Q: What does HSE give for a monoclinic VTiO$_4$(010) slab (P2$_1$/m) (3.7 Å film)?
A: The average nearest-neighbor distance ⟨d$_{NN}$⟩ is 1.780 Å, the height difference between the highest and lowest nuclei in the film is 2.399 Å and the min. internuclear distance is 1.758 Å.